Simulation summary

Compound; Symmetry; Case; Theory; Remark; Result; measured
Rb4SeTe; R-3m, No. 166; -; GGA-PBEsol; -; atomic volume 45.9 Å3/atom; -
WTi2VC4; -; (11-20) film, about 8 Å thick, with Ta for the outermost Ti; HSE; -; density of states N(E) averaged over approximately E_F ± 0.2 eV 0.284 states/eV per atom; -
Y3RhIn2Al3; P-62m; (10-10) surface, 12.3 Å film; HSE; doubtful: it includes the strain energy of another functional's geometry; γ_surf 1.26 J m-2; -
AlFeNaH6; P312, No. 149; neutral fluorine interstitial, 72-atom cell; r2SCAN+rVV10; -; net spin magnetic moment per cell 1 Bohr magnetons; -
scheelite VLuO4; -; selenium incorporated on the oxygen sublattice, 6.25% Se; HSE; -; "computed max. energy gap near E_F 2.279 eV; computed energy separation between the highest filled and lowest empty states 2.279 eV"; undoped VLuO4 (I41/amd): band gap = 3.8 eV (single crystal)
Au4InBiSb2; I4/mmm; neutral In-on-Bi antisite, 32-atom cell, from the pure elements; r2SCAN+SOC; doubtful: it includes the strain energy of another functional's geometry; formation energy -0.68 eV; -
Pd10Pt2AsP; I4/mmm, No. 139; -; OFR2; doubtful: it includes the strain energy of another functional's geometry; formation energy from the elements -0.23 eV/atom; -
RuV2; P-3m1, No. 164; -; HSE; -; density of states N(E) averaged over approximately E_F ± 0.2 eV 0.306 states/eV per atom; -
Zn2CdMg2Se5; Imm2, No. 44; (100) facet, 4.1 Å film; r²SCAN; -; ionization energy 6.25 eV; -
SnCrO4; I-4m2, No. 119; -; r²SCAN; -; computed electronic band gap 0.00 eV; -
Al2In2NP3; P3m1, No. 156; neutral nitrogen monovacancy, 32-atom cell, from the pure elements; LDA; doubtful: it includes the strain energy of another functional's geometry; formation energy 1.02 eV; -
Ni3GeSi; P-6m2, No. 187; (11-20) facet, 5.7 Å film; vdW-DF; -; computed electronic band gap 0.00 eV; -
Ga2Ta3N; P4_132, No. 213; (001) facet, 5.2 Å film; r2SCAN+rVV10; -; density of states N(E) averaged over approximately E_F ± 0.2 eV 0.588 states/eV per atom; -
Pt3Ti; I4/mmm, No. 139; (100) facet, 9.7 Å film; HISS; -; density of states N(E) averaged over approximately E_F ± 0.2 eV 0.417 states/eV per atom; -
InScTe2; R3m, No. 160; arsenic incorporated on the tellurium sublattice (site 1 of 2), 1 in 14; PET-OMat-S (machine-learned potential); -; ΔE_sub 0.85 eV; -
Ti4Co5Ag; P4/mmm; (110) surface, 6.3 Å film; r²SCAN; -; density of states N(E) averaged over approximately E_F ± 0.2 eV 0.785 states/eV per atom; -
GeHfO3; R3m; (11-20) surface, 11.5 Å film; rev-vdW-DF2; -; computed electronic band gap 2.81 eV; -
Bi2Se2Te; R3m; -; HISS; -; CBM effective mass 0.16 m_0; -
AlGaIn6N8; Cm, No. 8; neutral indium monovacancy (site 6 of 6), 32-atom cell, from the pure elements; r²SCAN; -; formation energy 6.35 eV; -
Cr9CoIr2; Immm; -; GGA-PBEsol; -; net magnetization 0.14 μB per atom; -
BiSbTe3; Pmn2_1, No. 31; -; r2SCAN+D4; -; computed electronic band gap 0.67 eV; -
ZnHg2Se3; P3m1, No. 156; -; LDA; -; computed energy separation between the highest filled and lowest empty states 0.000 eV; -
SnAuSb; P2_13, No. 198; (001) facet, 10.0 Å film; GGA-PBEsol; -; γ_surf 0.51 J m-2; -
AgCu3; R-3m; -; r²SCAN; -; density of states N(E) averaged over approximately E_F ± 0.4 eV 0.280 states/eV per atom; -